Simulation summary

Q: What does DFT (r2SCAN) give for a (110)-oriented GaRh2Mn surface (space group Fm-3m, #225) (8.4 Å thick layer)?
A: The electron work function is 4.59 eV.

Q: What does optB88-vdW give for a (001)-oriented NiPt8 surface (space group I4/mmm, #139) (7.7 Å thick layer)?
A: The electron work function is 5.56 eV.